{"compound": "CsI2", "space_group": "I4/mmm", "method": "r²SCAN+rVV10 shifted to the HSE06 gap", "n(E ⊥ c) at 589 nm": 1.80, "refractive index along the c axis at 589 nm": 6.42}
{"compound": "Na2CdUSe4", "space_group": "P2/m", "method": "r²SCAN+rVV10 shifted to the HSE06 gap", "refractive index at 589 nm approximately along c*": 2.33, "refractive index at 589 nm in a direction 8° from the a axis": 2.55, "n (E ∥ b, λ = 589 nm)": 2.64}
{"compound": "BiInS2", "space_group": "R3m", "method": "r²SCAN+rVV10 shifted to the HSE06 gap", "n(E ⊥ c) at 589 nm": 4.46, "refractive index along the c axis at 589 nm": 4.88}
{"compound": "Na3LuCl6", "space_group": "R-3", "method": "r²SCAN+rVV10 shifted to the HSE06 gap", "n(E ⊥ c) at 589 nm": 1.67, "refractive index along the c axis at 589 nm": 1.68}
{"compound": "C17H15N7O", "space_group": "P-1", "method": "r²SCAN+rVV10 shifted to the HSE06 gap", "refractive index at 589 nm in a direction 52° from the b axis": 1.58, "refractive index at 589 nm in a direction 30° from the a axis": 1.93, "refractive index at 589 nm in a direction 38° from the b axis": 2.31}
{"compound": "SrPdTeO6", "space_group": "P312", "method": "r²SCAN shifted to the HSE06 gap", "n(E ⊥ c) at 589 nm": 2.27, "refractive index along the c axis at 589 nm": 2.01}
{"compound": "BiVO(PO4)", "space_group": "P-1", "method": "r²SCAN+U shifted to the HSE06 gap", "refractive index at 589 nm approximately along c*": 2.10, "refractive index at 589 nm in a direction 45° from the a axis": 2.19, "refractive index at 589 nm in a direction 38° from the b axis": 2.33}
{"compound": "Na2ScInSi4O12", "space_group": "C2", "method": "r²SCAN shifted to the HSE06 gap", "refractive index along the c axis at 589 nm": 1.67, "n (E ∥ b, λ = 589 nm)": 1.68, "RI (589 nm, ⊥ bc plane)": 1.69}
{"compound": "LaScTe3", "space_group": "Pnma", "method": "r²SCAN+rVV10 shifted to the HSE06 gap", "RI at 589 nm (along a)": 4.13, "n (E ∥ b, λ = 589 nm)": 4.11, "refractive index along the c axis at 589 nm": 3.91}
{"compound": "TlUCl6", "space_group": "C2/m", "method": "r²SCAN+U shifted to the HSE06 gap", "refractive index at 589 nm in a direction 24° from the a axis": 1.91, "n (E ∥ b, λ = 589 nm)": 1.93, "refractive index at 589 nm at 44° to the c axis": 1.95}
{"compound": "C18H22I2N2O7", "space_group": "C2", "method": "r²SCAN+rVV10 shifted to the HSE06 gap", "refractive index at 589 nm in a direction 22° from the a axis": 1.73, "n (E ∥ b, λ = 589 nm)": 1.81, "refractive index at 589 nm at 23° to the c axis": 1.85}
{"compound": "In3UI2Br6", "space_group": "C2/m", "method": "r²SCAN+U shifted to the HSE06 gap", "refractive index at 589 nm at 18° to the c axis": 1.98, "n (E ∥ b, λ = 589 nm)": 1.85, "refractive index at 589 nm in a direction 21° from the a axis": 2.32}
{"compound": "Rb2CoPdCl6", "space_group": "R-3m", "method": "r²SCAN+U shifted to the HSE06 gap", "n(E ⊥ c) at 589 nm": 2.13, "refractive index along the c axis at 589 nm": 2.14}
{"compound": "RbBaNpS4", "space_group": "I4mm", "method": "r²SCAN+rVV10 shifted to the HSE06 gap", "n(E ⊥ c) at 589 nm": 2.89, "refractive index along the c axis at 589 nm": 2.69}
{"compound": "KPr(CO3)2", "space_group": "C2/c", "method": "r²SCAN shifted to the HSE06 gap", "refractive index at 589 nm at 24° to the c axis": 1.56, "refractive index at 589 nm in a direction 46° from the a axis": 1.69, "n (E ∥ b, λ = 589 nm)": 1.69}
{"compound": "GdBiBr6", "space_group": "C2", "method": "r²SCAN+rVV10 shifted to the HSE06 gap", "refractive index n for 589 nm light polarised normal to (001)": 2.03, "RI at 589 nm (along a)": 2.08, "n (E ∥ b, λ = 589 nm)": 2.09}
{"compound": "BiCr3(BO3)4", "space_group": "R32", "method": "r²SCAN+U shifted to the HSE06 gap", "n(E ⊥ c) at 589 nm": 2.07, "refractive index along the c axis at 589 nm": 1.98}
{"compound": "(H3O)F", "space_group": "Pnma", "method": "r²SCAN+rVV10 shifted to the HSE06 gap", "RI at 589 nm (along a)": 1.37, "n (E ∥ b, λ = 589 nm)": 1.44, "refractive index along the c axis at 589 nm": 1.41}
{"compound": "Bi2FeGaO6", "space_group": "P1", "method": "r²SCAN+U shifted to the HSE06 gap", "refractive index at 589 nm in a direction 43° from the b axis": 2.28, "refractive index at 589 nm in a direction 48° from the b axis": 2.40, "refractive index at 589 nm at 44° to the c axis": 2.40}
{"compound": "K2CaCl6", "space_group": "C2/m", "method": "r²SCAN+rVV10 shifted to the HSE06 gap", "refractive index at 589 nm in a direction 3° from the a axis": 1.60, "n (E ∥ b, λ = 589 nm)": 1.60, "refractive index at 589 nm approximately along c*": 2.20}
{"compound": "InZr3F15", "space_group": "R-3c", "method": "r²SCAN shifted to the HSE06 gap", "n(E ⊥ c) at 589 nm": 1.58, "refractive index along the c axis at 589 nm": 1.59}
{"compound": "Li2CuP4O12", "space_group": "P-1", "method": "r²SCAN shifted to the HSE06 gap", "refractive index at 589 nm in a direction 52° from the a axis": 1.54, "refractive index at 589 nm at 47° to the c axis": 1.59, "refractive index at 589 nm in a direction 38° from the a axis": 1.64}
{"compound": "Y2Br2F", "space_group": "C2/m", "method": "r²SCAN+rVV10 shifted to the HSE06 gap", "n (E ∥ b, λ = 589 nm)": 1.62, "refractive index at 589 nm in a direction 23° from the a axis": 1.94, "refractive index at 589 nm at 60° to the c axis": 2.59}
{"compound": "CoMn2O6", "space_group": "C2/m", "method": "r²SCAN+U+rVV10 shifted to the HSE06 gap", "refractive index at 589 nm in a direction 29° from the a axis": 2.36, "refractive index at 589 nm at 42° to the c axis": 3.01, "n (E ∥ b, λ = 589 nm)": 3.03}
{"compound": "Na2Sr3PaS6", "space_group": "C2/m", "method": "r²SCAN+rVV10 shifted to the HSE06 gap", "n (E ∥ b, λ = 589 nm)": 2.16, "refractive index (589 nm, nearly ⊥ bc plane)": 2.16, "refractive index at 589 nm at 3° to the c axis": 2.21}
{"compound": "Na2TlRuCl8", "space_group": "P2/m", "method": "r²SCAN+rVV10 shifted to the HSE06 gap", "refractive index at 589 nm in a direction 37° from the a axis": 1.95, "refractive index at 589 nm at 39° to the c axis": 2.25, "n (E ∥ b, λ = 589 nm)": 2.59}
{"compound": "orthorhombic LuFeO3", "method": "r²SCAN+U shifted to the HSE06 gap", "RI at 589 nm (along a)": 2.31, "n (E ∥ b, λ = 589 nm)": 2.25, "refractive index along the c axis at 589 nm": 2.29}
{"compound": "Bi2MgSnO6", "space_group": "R3", "method": "r²SCAN shifted to the HSE06 gap + spin-orbit coupling", "n(E ⊥ c) at 589 nm": 2.40, "refractive index along the c axis at 589 nm": 2.32}
{"compound": "AgHfO(AsO4)", "space_group": "C2/c", "method": "r²SCAN shifted to the HSE06 gap", "RI (589 nm, ⊥ bc plane)": 1.87, "n (E ∥ b, λ = 589 nm)": 1.90, "refractive index along the c axis at 589 nm": 1.97}
{"compound": "SrLaAuSeS2", "space_group": "Cmcm", "method": "r²SCAN+rVV10 shifted to the HSE06 gap", "RI at 589 nm (along a)": 2.82, "n (E ∥ b, λ = 589 nm)": 2.74, "refractive index along the c axis at 589 nm": 2.78}
{"compound": "Ac2FeCrO6", "space_group": "P4/mmm", "method": "r²SCAN+U shifted to the HSE06 gap", "n(E ⊥ c) at 589 nm": 2.27, "refractive index along the c axis at 589 nm": 2.25}
{"compound": "RbAgFeCl5", "space_group": "C2/c", "method": "r²SCAN+U+rVV10 shifted to the HSE06 gap", "refractive index at 589 nm at 10° to the c axis": 1.52, "refractive index at 589 nm in a direction 34° from the a axis": 2.21, "refractive index at 589 nm in a direction 14° from the b axis": 2.32}